{"formula": "Cl₂ at the mono-H-terminated Si(110) surface, one H per topmost Si", "case": "coverage 0.80 per nm², reacted: split into 2 × Cl (on Si), 1 Cl-Cl bond opened", "xc": "rev-vdW-DF2//r2SCAN+rVV10", "remark": "not checked against measurements; other products may be lower", "reactive adsorption energy relative to the gas-phase molecule (negative = exothermic) [eV]": -3.00}
{"formula": "amorphous In-Ga oxide (In:Ga = 3:1)", "case": "O atom (bonded to 2 In and 1 Ga at 1.85 to 2.14 Å), defect-free, quenched sample 2", "xc": "r2SCAN with semicore states", "remark": "such values missed their lab check; a learned potential made the glass", "NQCC C_Q for ¹⁷O [MHz]": 3.77}
{"formula": "low-density amorphous structure of InGaZnO₄ at 5.53 grams per cubic centimetre", "case": "Zn atom (bonded to 5 O; 3.61 Å from the defect) at interstitial H (charge +1; as a hydroxyl; nearest metals Zn at 2.4 Å, In at 2.6 Å, In at 2.7 Å, Ga at 2.9 Å and In at 3.4 Å)", "xc": "HSE06 on r2SCAN geometries", "remark": "such values missed their lab check; a learned potential made the glass; includes a lasting rearrangement of the glass", "⁶⁷Zn quadrupolar coupling constant C_Q [MHz]": -6.3}
{"formula": "Al(acac)I2 on the Al/Ir-terminated IrAl(110) surface", "case": "acac: acetylacetonate", "xc": "optB88-vdW//rev-vdW-DF2", "remark": "the same calculation in rev-vdW-DF2 missed its lab check on binding energies; some starts fell apart, so it may be short-lived", "Gibbs adsorption energy within the harmonic approximation at 200 °C and 10 Pa [eV]": -0.69, "Gibbs adsorption energy within the harmonic approximation at 300 °C and 10 Pa [eV]": -0.34, "Gibbs adsorption energy within the harmonic approximation at 400 °C and 10 Pa [eV]": -0.01}
{"formula": "Ge (Fd-3m) with P on 1.85% of the Ge sites (8.1×10²⁰ cm⁻³)", "case": "periodic array of neutral dopants, at the undoped r2SCAN lattice, no spin-orbit coupling, conduction band edge taken at L", "xc": "TASK on r2SCAN geometries", "remark": "not checked against measurements", "free electrons per dopant": 1}
{"formula": "pair of neutral Co and Zn atoms in vacuum", "case": "most stable electronic state found, E = 0 for the dissociated atoms", "xc": "scalar-relativistic CCSD(T)", "remark": "not checked against measurements", "E_int at R = 0.7 Å [eV]": 391.3, "E_int at R = 0.8 Å [eV]": 240.3, "E_int at R = 0.9 Å [eV]": 146.8, "E_int at R = 1 Å [eV]": 89.94, "E_int at R = 1.1 Å [eV]": 56.21, "E_int at R = 1.2 Å [eV]": 35.86}
{"formula": "the gas-phase protolysis CuCl + H2O2 → Cu(OOH) + HCl", "xc": "collision-limit rate theory on ωB97M-V//ωB97X-D3(BJ)", "remark": "this method missed its lab check on rates; no saddle was found, and the real rate may be far lower", "log10 of an upper limit on the rate constant (cm³ molecule⁻¹ s⁻¹) at 100 °C in the high-pressure limit": -25.3, "log10 of an upper limit on the rate constant (cm³ molecule⁻¹ s⁻¹) at 200 °C in the high-pressure limit": -21.8, "log10 of an upper limit on the rate constant (cm³ molecule⁻¹ s⁻¹) at 300 °C in the high-pressure limit": -19.5, "log10 of an upper limit on the rate constant (cm³ molecule⁻¹ s⁻¹) at 400 °C in the high-pressure limit": -17.9}
{"formula": "hydroxylated monoclinic HfO2(-111), with 2.3 terminal OH and 2.3 bridging OH per nm²", "case": "Si atom (bonded to 3 Cl and Si) of intact adsorbed Si2Cl6, coverage 0.76 per nm²", "xc": "PBEsol ΔSCF on r2SCAN+rVV10 geometries", "remark": "not checked against measurements; partly dissociated, with a bond stretched by over 18%; at best metastable, as a reacted form is lower", "ΔBE(Si 2p3/2) vs. Si bonded to 3 Cl and Si in Si₂Cl₆(g) [eV]": -2.07}
{"formula": "pair of neutral V and Mn atoms in vacuum", "case": "lowest-lying electronic state obtained", "xc": "scalar-relativistic r2SCAN", "HOMO level at 0.2 Å separation [eV]": -2.97, "HOMO level at 0.25 Å separation [eV]": -5.69, "HOMO level at 0.3 Å separation [eV]": -5.73, "HOMO level at 0.35 Å separation [eV]": -5.32, "HOMO level at 0.4 Å separation [eV]": -4.95, "HOMO level at 0.45 Å separation [eV]": -4.90}
{"formula": "gas-phase reaction Al(iPr-amd)Cl2 → AlCl2 + iPr-amd", "case": "iPr-amd: N,N'-diisopropylacetamidinate", "xc": "ωB97M-V//PBE0-D3(BJ)", "remark": "not checked against measurements", "heat of reaction, ΔH, at 298 K [kJ mol⁻¹]": 535.0}
{"formula": "gas-phase reaction MeCpH → cyclo[C(CH2)CH2CHCHCH] + H", "case": "MeCpH: 1-methylcyclopentadiene", "xc": "a collision-limit estimate on ωB97M(2)//PBE0-D3(BJ) with Lindemann falloff", "remark": "not checked against measurements", "log10 of an upper bound on the rate constant in s⁻¹ at 300 °C, in 100 Pa of N₂": -15.0}
{"formula": "gas-phase dissociative electron attachment e⁻ + InMe(OH)2 → InMe(OH) + OH⁻", "xc": "r2SCAN-D4//ωB97X-D3(BJ)", "remark": "not checked against measurements", "0 K thermochemical limit for the reaction [eV]": 1.95}
{"formula": "surface reaction CH₃CHO(ads) + O(ads) → CH₃CO(ads) + OH(ads) on W(110)", "xc": "rev-vdW-DF2", "remark": "this method missed its lab check", "E_a relative to separately adsorbed reactants [eV]": 1.54}
{"formula": "β-Si₃N₄(0001) surface with 6.0 NH₂ and 6.0 NH groups per nm²", "case": "surface N atom (bonded to 2 H and Si, and to Al of the adsorbate; level with the adsorbate-free surface's top heavy atom; one of 2 alike) beside the adsorbed product of the step N-AlMe(OiPr)* + NH3 → N-Al(NH2)(OiPr)* + CH4 (earlier: AlMe2(OiPr) monomer binds at N-H and loses Me as CH4), at a coverage of 0.67/nm²", "xc": "r2SCAN ΔSCF on r2SCAN+rVV10 geometries", "remark": "its lab check passed, but had no case like this; the product may have lower forms", "N 1s XPS peak position on a binding-energy scale zeroed at the adsorbate-free surface's vacuum level and calibrated with one measured line [eV]": 402.68, "N 1s BE shift from the substrate signal [eV]": 2.26, "N 1s CLS in the initial-state approximation, relative to the substrate peak [eV]": 1.43, "N 1s final-state shift vs. the substrate line [eV]": 0.83}
{"formula": "gaseous SnMe2(CH2SiMe3)", "case": "name: dimethyl(trimethylsilylmethyl)tin", "xc": "ωB97M-V//ωB97X-D3(BJ)", "remark": "not checked against measurements", "adiabatic IE [eV]": 5.96}
{"formula": "transition state for formation of MoO(SiH₃)Cl₂ and SiH₃Cl from MoOCl₃ and Si₂H₆ by homogeneous vapor-phase silylation", "case": "S = 1/2 pathway", "xc": "ωB97X-D3(BJ)", "Si-Cl distance (forming bond) [angstrom]": 2.46, "Mayer's bond order for the nascent silicon-chlorine bond": 0.47}
{"formula": "hydroxylated m-ZrO₂(-111), bridging OH coverage 4.5 nm⁻²", "case": "reaction O-H* + Mo(NtBu)2(NMe2)2 → O-Mo(NtBu)2(NMe2)* + HNMe2 (Mo(NtBu)2(NMe2)2 = bis(tert-butylimido)bis(dimethylamido)molybdenum), cell footprint 1.33 nm²", "xc": "r2SCAN+rVV10", "d_TS(H–N) of the bond formed in the reaction [angstrom]": 1.22, "d_TS(Mo–O) of the bond formed in the reaction [angstrom]": 2.15, "d_TS(O–H) of the bond cleaved in the reaction [angstrom]": 1.23, "d_TS(Mo–N) of the bond cleaved in the reaction [angstrom]": 2.13, "lower limit of the transition-state imaginary frequency [cm⁻¹]": 428, "zero-point energy correction to the transition-state energy relative to the separated reactants [eV]": 0.09}
{"formula": "gas-phase electron-impact dissociative ionization CF₃CH₂OH + e⁻ → CF₃CH₂⁺ (rearranged) + OH + 2e⁻", "case": "parent molecule: 2,2,2-trifluoroethanol", "xc": "CCSD(T)//ωB97X-D3(BJ)", "0 K thermochemical limit for the reaction [eV]": 13.05}
{"formula": "ClF₃ + F channel of gas-phase ClF₄ dissociation", "xc": "CCSD(T)//ωB97X-D3(BJ)", "remark": "not checked against measurements", "BDE(0 K) [eV]": 0.42}
{"formula": "clean (110) facet of Mo", "case": "reaction Si(OH)(OtBu)3 → C12H27O4Si* + H* (by O-H scission; Si(OH)(OtBu)3 = tris(tert-butoxy)(hydroxy)silane), cell footprint 1.12 nm²", "xc": "r2SCAN+rVV10", "remark": "this method missed its lab check on barriers; crowded by its periodic images; the adsorbed molecule has a nearly broken bond", "activation energy from the adsorbed state [eV]": 0.34}
{"formula": "short-circuited ZrB₂(0001)/Al₀.₆₇Sc₀.₃₃N(0001)/ZrB₂(0001) capacitor with a wurtzite film and Zr-terminated electrodes", "case": "ZrB₂ of AlB₂ structure type constrained to the film's in-plane cell, ordered alloy 8 cationic layers thick with minority cations along zigzag chains, one domain, sharp interfaces", "xc": "PBEsol in Quantum ESPRESSO on r2SCAN+rVV10 geometries", "remark": "the same calculation in HSE06 missed its lab check; carriers spilled into the film in r2SCAN+rVV10, so barriers and fields reflect a pinned band edge, not the interface", "electron SBH at the interface on the tail side of the polarization vector [eV]": -0.37, "electron barrier height for polarization directed toward the interface [eV]": 0.97, "hole Schottky barrier height with polarization pointing away from the interface [eV]": 3.32, "Schottky barrier for holes Φ_Bp (P toward the contact) [eV]": 1.98}
{"formula": "amorphous In-Ga-Zn oxide (In:Ga:Zn = 1:2:1)", "case": "H atom (neighbours Zn at 1.78 Å (which has 4 O); nearest O at 2.42 and 2.43 Å) with the most spin in its sphere at interstitial H (charge 0; as H on metal; nearest metals Zn at 1.8 Å, Ga at 2.5 Å, Ga at 2.9 Å, Ga at 3.0 Å and Ga at 3.1 Å)", "xc": "HSE06 on r2SCAN geometries", "remark": "a learned potential made the glass; this form is never the stable one in HSE06", "s-channel spin population in the atom's projector augmented-wave sphere [electrons]": 0.310}
{"formula": "interstitial H near the interface of SiO₂ on the polar faces of 4H-SiC", "case": "2.0 Å into the amorphous SiO2 from interface 2, the C face, (000-1), of 4H-SiC against SiO2, bonded to 1 O at charge +1, bonded to 1 C at charge -1", "xc": "HSE", "remark": "one site in one model; its depth differs with its charge", "spin-only total magnetic moment of the supercell, charge state -1 [Bohr magnetons]": 0.00, "shortest interatomic distance from the H atom to a bonded neighbour, C, charge state -1 [angstrom]": 1.093, "intrinsic atomic orbital charge, H atom, q = -1 [e]": 0.20}
{"formula": "indium zinc oxide (amorphous, 2 In per 1 Zn)", "case": "H atom (neighbours In at 1.81 Å (which has 4 O), In at 2.02 Å (3 O); nearest O at 2.45 and 2.69 Å) at an O vacancy holding one H (charge 0; as H on metal; the missing O was bonded to 3 In; nearest metals In at 1.7 Å, Zn at 2.4 Å, In at 2.5 Å, Zn at 2.5 Å and Zn at 3.2 Å)", "xc": "r²SCAN", "remark": "not checked against measurements; a learned potential made the glass; the structure isn't a minimum in HSE06; it may ionize in a larger cell; this form is never the stable one in HSE06", "Fermi contact term of the ¹H hyperfine interaction [MHz]": 190, "¹H hyperfine interaction along the principal axis of weakest coupling [MHz]": 188, "¹H A-tensor principal value (middle by absolute value) [MHz]": 189, "¹H hyperfine coupling tensor principal component (largest in magnitude) [MHz]": 192}
{"formula": "substitutional Sn on an Zn site near the amorphous Al₂O₃/amorphous InGaZn₄O₇ interface", "case": "0.3 Å into the a-InGaZn₄O₇ from interface 1", "xc": "r²SCAN", "remark": "one site in one model; shallow levels aren't counted", "thermodynamically stable charge state for all Fermi levels in the gap of amorphous InGaZn₄O₇ [e]": 2}
{"formula": "gas-phase reaction TaCl4(NEt2) → TaCl4(NHEt) + C2H4", "xc": "r2SCAN-D4//PBE0-D3(BJ)", "remark": "not checked against measurements", "ΔrH(298 K) [kJ mol⁻¹]": 85.5}
{"formula": "gas-phase reaction ZrCl4(PH3) → ZrCl4 + PH3", "xc": "PBE0-D3(BJ)", "Zr-P bond distance to the departing ligand in the reactant complex [angstrom]": 2.874, "total bond order to the leaving ligand (Wiberg-Mayer analysis)": 0.35, "compliance-based force constant of the bond that breaks [N/m]": 47, "q_Bader(leaving ligand) in the reactant [e]": 0.09, "electronic bond dissociation energy without fragment relaxation [kJ mol⁻¹]": 75}
{"formula": "BAs", "sg": "F-43m", "case": "Frank partial of vacancy type, Burgers vector 1/3⟨111⟩, line along ⟨110⟩, fault plane (111), core structure: 5/7 ring, with every atom fourfold, dipole array with cores 14 Å apart", "xc": "dielectric-dependent r2SCAN hybrid on r2SCAN geometries", "remark": "the same calculation in HSE06 missed its lab check; the cell has little or no gap, so it may not be converged; an electronic state is unsure", "energy of the highest occupied state above the bulk valence band maximum, taken over both cores, for a bulk band gap of 1.9 eV [eV]": 0.18, "LUMO energy above the bulk valence-band edge, both cores considered, with a bulk bandgap of 1.9 eV [eV]": 0.65}
{"formula": "the reaction SiI2N(C(CH3)(NCH3))(CH3)* → Me-amd* + SiI2* on Ni/Si-terminated NiSi(111)", "case": "Me-amd: N,N'-dimethylacetamidinate", "xc": "optB88-vdW//rev-vdW-DF2", "remark": "the same calculation in rev-vdW-DF2 missed its lab check; only an estimate, as no saddle converged", "barrier height from the adsorbed reactant to the transition state [eV]": 0.46}
{"formula": "amorphous multicomponent oxide with In, Ga and Zn cations in a mole ratio of 4:1:1", "case": "In atom (bonded to 5 O and 1 H; to 6 O without the defect; 2.14 Å from the defect) at an O vacancy holding one H (charge +1; as H on metal; the missing O was bonded to 3 In and 1 Ga; nearest metals In at 2.2 Å, In at 2.2 Å, In at 2.3 Å, Ga at 2.4 Å and In at 3.1 Å)", "xc": "r²SCAN", "remark": "such values missed their lab check, which had only other elements; a learned potential made the glass", "quadrupole coupling constant C_Q of ¹¹⁵In [MHz]": -135, "asymmetry parameter η of the electric field gradient tensor": 0.68}
{"formula": "HfZrO4", "sg": "Pc", "case": "C on O's site next to a vacancy of O, polar orthorhombic phase, Hf and Zr in alternate (001) planes, charge +3, spin 1/2, on the O site with 1 Hf and 2 Zr at a mean 2.11 Å and the O site with 2 Hf and 1 Zr at a mean 2.11 Å, about C1 symmetry, nucleus: Zr with 6 O at 2.04 to 2.28 Å and 1 C at 2.27 Å, 2.27 Å from the atom with the most spin", "xc": "DD-PBE0 on HSE06 geometries", "⁹¹Zr quadrupole coupling constant C_Q [MHz]": -63.7, "spin-up minus spin-down electron count in the atom's Voronoi cell [electrons]": 0.053}
{"formula": "the aqueous cleavage of the Ti-N bond of Ti(OOH)(OH)2-NHTi(OH)3 (a cluster model of titanium nitride in peroxide) by HO2⁻ (keeping its O-O bond)", "case": "3 further explicit waters, etchant at 1 mol/L, a path on which the metal first binds the new group", "xc": "r2SCAN-D4/SMD//B3LYP-D4", "remark": "this method missed its lab check; the metal has fewer neighbors than in many solids, so may react far more easily than its film; the metal may hold too few waters; ωB97M-V's barriers on metals are below measured ones; forms with a further bridge, which can be much lower, were left out", "largest free energy barrier at 25 °C measured from the reactants or any preceding minimum [kJ mol⁻¹]": 22.7, "base-10 logarithm of the per-bond Eyring rate in s⁻¹ at 25 °C and an etchant concentration of 1 mol L⁻¹": 8.8}